First-principles data

GaAs (gallium(III) arsenide), V$_{\mathrm{As}}$-Si$_{\mathrm{Ga}}$ pair, charge +1, spin 1/2, about Cs symmetry, nucleus: As with 1 Si at 2.39 Å and 3 Ga at 2.49 Å, 2.39 Å from the atom with the most spin by HSE06 hybrid DFT (remark: this charge is never the stable one; the isotropic part lacks core polarization; in a test radical the isotropic part was over 25% off the all-electron value) → isotropic part of the ⁷⁵As hyperfine interaction 33.9 MHz, b(⁷⁵As) (anisotropic hf term, A∥ = a + 2b) 17.4 MHz